Computed values

Formula  Symmetry  System  Method  Remark  Result  experiment
Ga5FeU  P4/mmm, tetragonal  +3% uniaxial strain along [110]  DFT (PBEsol)  doubtful  lattice constant a 4.252 Å; c 6.534 Å; ρ 9.038 g/cm^3; average distance from each atom to its closest neighbor 2.600 Å; smallest first-neighbour distance of iron 2.469 Å; distance from Fe to its farthest first-shell neighbor 2.469 Å  unstrained Ga5FeU (HoGa5Co type, P4/mmm): a = 4.261, c = 6.734 Å
Cr5Mo3  P4/mmm, tetragonal  -  HSE06 hybrid DFT  -  D(E) averaged from about 0.2 eV below to about 0.2 eV above EF 0.326 states/eV per atom  -